Simulation summary

Cs2TlVSe4 (space group I-42m)
functional: PBEsol+U
remark: doubtful
hole conductivity effective mass (directional harmonic mean): 1.501 m_0

Sr2ScSbO6 (space group C2/m)
functional: optB88-vdW
remark: doubtful
hole conductivity effective mass (directional harmonic mean): 2.117 m_0

Li3TaSe4 (space group P-43m)
functional: M11-L
hole conductivity effective mass (directional harmonic mean): 1.981 m_0

MgHg3S4 (space group C2/m)
functional: DFT (LDA)
remark: doubtful
hole conductivity effective mass (directional harmonic mean): 0.397 m_0

LiKMoSe4 (space group I-4)
functional: DFT-r2SCAN
remark: doubtful
hole conductivity effective mass (directional harmonic mean): 4.663 m_0

K2CdZrO4 (space group I-4)
functional: DFT (LDA)
remark: doubtful
hole conductivity effective mass (directional harmonic mean): 2.841 m_0

AgCuZnSiTeSe3 (space group P1)
functional: DFT (LDA)
hole conductivity effective mass (directional harmonic mean): 0.217 m_0
excess enthalpy over a mechanical mixture of I-4 AgCuZnSiSe4 and I-4 AgCuZnSiTe4: 11.24 meV atom⁻¹

SnPb4Se2Te3 (space group R3m)
functional: AM05
hole conductivity effective mass (directional harmonic mean): 0.111 m_0

Cs4Au2BiSb (space group Amm2)
functional: AK13
remark: doubtful
hole conductivity effective mass (directional harmonic mean): 2.251 m_0

AgIrS2 (space group R-3m)
functional: DFT-PBEsol
hole conductivity effective mass (directional harmonic mean): 0.643 m_0
G_VRH: 28.96 GPa
VRH Young's modulus: 80.09 GPa
single-crystal elastic constant C11: 160.8 GPa
single-crystal elastic constant C12: 68.19 GPa

RbInO2 (space group R3m)
functional: DFT-HSE06
remark: doubtful
hole conductivity effective mass (directional harmonic mean): 1.747 m_0

BaPtSe6 (space group P-1)
functional: DFT-PBEsol
hole conductivity effective mass (directional harmonic mean): 0.514 m_0
G_VRH: 10.07 GPa
VRH Young's modulus: 26.28 GPa
ν_VRH: 0.305
longitudinal sound velocity vl (polycrystalline): 2.618 km/s

In2TaAsO8 (space group Cmmm)
functional: r²SCAN+D3(BJ)
hole conductivity effective mass (directional harmonic mean): 1.900 m_0

Cs2TlInI4 (space group P2/m)
functional: DFT (LDA)
remark: doubtful
hole conductivity effective mass (directional harmonic mean): 0.984 m_0

MgBe2ZnSe3S (space group Cm)
functional: DFT-PBEsol
hole conductivity effective mass (directional harmonic mean): 0.400 m_0
G_VRH: 32.31 GPa
VRH Young's modulus: 83.83 GPa
frequency of the highest optical mode at Γ in the computed cell: 522.6 cm-1
excess enthalpy over a mechanical mixture of P-42m MgBe2ZnSe4 and P-42m MgBe2ZnS4: 7.001 meV atom⁻¹
ν_VRH: 0.297

ScAgS2 (space group P-3m1)
functional: DFT-PBEsol
hole conductivity effective mass (directional harmonic mean): 0.319 m_0
G_VRH: 24.36 GPa
VRH Young's modulus: 66.72 GPa
single-crystal elastic constant C11: 135.1 GPa
single-crystal elastic constant C12: 59.17 GPa